Computed values

* reaction Ti(N(CH3)2)3Cp(g) + Si2H6(g) → TiSi2(s) + 3 CH3NCH2(g) + 5/2 C2H4(g) + 2 H2(g): ωB97M-V with measured sublimation enthalpies and rev-vdW-DF2's formation energy of the solid (remark: this method missed its lab check) ΔH(298 K) of reaction 2.57 eV
* cubic AlP, As_Al, charge +2, no free-carrier scattering: PBEsol (partly with r2SCAN force constants) + T-matrix and Boltzmann transport (remark: the same calculation in r2SCAN missed its lab check on dopants that give free carriers; the defect's scattering is probably a little low) lattice thermal conductivity at 300 K for a defect concentration of 1 × 10¹⁷ cm⁻³ 82.6 W/m-K, lattice thermal conductivity at 300 K for a defect concentration of 1 × 10¹⁸ cm⁻³ 81.9 W/m-K, lattice thermal conductivity at 300 K for a defect concentration of 1 × 10¹⁹ cm⁻³ 76.0 W/m-K, κL at 300 K with 1 × 10²⁰ defects/cm³ 50.2 W/m-K, kL (300 K, defect conc. 1e21 cm⁻³) 20.1 W/m-K